Calculated properties

tetragonal V-Re compound V3Re (P4/mmm) (at the lattice parameters of Mo3Re) was studied in LDA, where its density of states within about 0.2 eV of the Fermi level equals 1.327 states/eV per atom and its mean Fermi velocity equals 3.257 10⁵ m/s.